{"compound": "β-silicon carbide", "system": "interstitial N atom (N_i), neutral, 1 unpaired electron, 1e20 defects/cm³", "method": "PBEsol (partly with r2SCAN force constants) + T-matrix and Boltzmann transport", "remark": "the same calculation in r2SCAN missed its lab check; leaves out scattering by the defect's spin or reorientation; may not be converged in the phonon mesh; from a small supercell, whose images affect the defect strongly; rough, as its distortion may be an artifact of one k-point", "lattice thermal conductivity at 200 K [W/(m K)]": 272, "lattice thermal conductivity at 400 K [W/(m K)]": 156, "lattice thermal conductivity at 600 K [W/(m K)]": 111}
{"compound": "bare, unpassivated amorphous InGaZnO4", "system": "N atom (bonded to 2 C and Zr, and to Ga of the surface) of intact adsorbed ZrCp(NMe2)3, coverage 0.86 per nm²", "method": "HSE06 ΔSCF on r2SCAN+rVV10 geometries", "remark": "not checked against measurements; one small patch, and a learned potential made the glass; at best metastable, as a reacted form is lower", "core-level N 1s binding-energy shift (relative to N bonded to 2 C and Zr in gaseous ZrCp(NMe2)3) [eV]": 1.22}